AlCoGeO₅ (space group P1̄) by r²SCAN => formation energy from the elements -2.1 eV atom⁻¹